DFT results

HfSeTe (space group P3m1), isolated sheet, 2L
functional: PBE+D3(BJ)
cleavage energy: 0.5 J/m²

tin monoxide (space group Pmn2_1), isolated sheet, 4L
functional: r²SCAN+rVV10
cleavage energy: 0.4 J/m²

In2TeSe (space group R3m), isolated sheet, 1 ML
functional: PBE+D3(BJ)
cleavage energy: 0.3 J/m²

Sn2SSe (space group P2_1/m), isolated sheet, 2L
functional: PBE+rVV10L
cleavage energy: 0.5 J/m²

InTe (space group R3m), sheet, 2 layers
functional: PBE+D3(BJ)
cleavage energy: 0.3 J/m²

In2SeS (space group P-3m1), isolated sheet, 3L
functional: PBE+D3(BJ)-ATM
cleavage energy: 0.3 J/m²

orthorhombic germanium selenide, isolated sheet, 4L
functional: rev-vdW-DF2
cleavage energy: 0.5 J/m²

CdCl2-type nickel iodide, isolated sheet, 4L
functional: MACE-MPA-0+D3(BJ) (machine-learned potential)
remark: not the ground state
cleavage energy: 0.3 J/m²

Ti4N4Cl3Br (space group Fmm2), isolated sheet, 1 ML
functional: r²SCAN+D3(BJ)-ATM
cleavage energy: 0.2 J/m²

antimony telluride (space group Pnma), isolated sheet, 2L
functional: revPBE+D3(BJ)
cleavage energy: 0.9 J/m²

InGa3Se4 (space group Cm), sheet, 2 layers
functional: PET-MAD-S 1.6+D3(BJ) (machine-learned potential)
cleavage energy: 0.3 J/m²

VLuS6 (space group Pm), isolated sheet, 1 ML
functional: PBE+D3(BJ)
cleavage energy: 0.5 J/m²

lead bromide (space group P3m1), isolated sheet, 1 ML
functional: r²SCAN+rVV10
cleavage energy: 0.2 J/m²

bismuth telluride (space group R-3m), isolated sheet, 3L
functional: PET-MAD-S 1.6+D3(BJ) (machine-learned potential)
cleavage energy: 0.3 J/m²

MoWSSe3 (space group Pmn2_1), isolated sheet, 3L
functional: PET-OMat-S+D3(BJ) (machine-learned potential)
cleavage energy: 0.6 J/m²

As2O3 (space group Fdd2), sheet, 1 layer
functional: PBE+D3(BJ)
cleavage energy: 0.2 J/m²

PbSnSe2Te (space group R3m), sheet, 2 layers
functional: rVV10
cleavage energy: 0.5 J/m²

MoSTe (space group P-3m1), isolated sheet, 2L
functional: PBE+D3(BJ)
cleavage energy: 0.5 J/m²

AgScP2S6 (space group P-31c), isolated sheet, 1 ML
functional: DFT-LDA
cleavage energy: 0.2 J/m²

YKF2I2 (space group R3m), isolated sheet, 3L
functional: PBE+D3(BJ)
cleavage energy: 0.8 J/m²

TiHfS4 (space group P2/m), isolated sheet, 1 ML
functional: MACE-MPA-0+D3(BJ) (machine-learned potential)
cleavage energy: 0.4 J/m²

indium monosulfide (space group C2/m), isolated sheet, 3L
functional: PBE+D3(BJ)
cleavage energy: 0.6 J/m²

2H-WTe2 (space group P63/mmc), sheet, 2 layers
functional: DFT-LDA
cleavage energy: 0.4 J/m²

ZrHf3S8 (space group P2/m), isolated sheet, 2L
functional: PBE+D3(BJ)
cleavage energy: 0.4 J/m²

BiSbTe3 (space group R3m), isolated sheet, 3L
functional: PET-OMat-S+D3(BJ) (machine-learned potential)
cleavage energy: 0.4 J/m²

MoSeTe (space group P63mc), sheet, 2 layers
functional: DFT-LDA
cleavage energy: 0.3 J/m²

Ge4Se3Te (space group Cmc2_1), isolated sheet, 1 ML
functional: rev-vdW-DF2
cleavage energy: 0.4 J/m²

SnPtSe4 (space group P2/m), sheet, 2 layers
functional: PBE+D3(BJ)
cleavage energy: 0.5 J/m²

2H-tin disulfide (space group P-3m1), isolated sheet, 1 ML
functional: PET-MAD-S 1.6+D3(BJ) (machine-learned potential)
cleavage energy: 0.3 J/m²

MoTiTe4 (space group C2/m), isolated sheet, 2L
functional: rev-vdW-DF2
cleavage energy: 0.4 J/m²

PdTa2S5Se (space group Cm), sheet, 1 layer
functional: DFT-LDA
cleavage energy: 0.4 J/m²

Hf2SSe3 (space group Pm), sheet, 2 layers
functional: r²SCAN+D3(BJ)
cleavage energy: 0.3 J/m²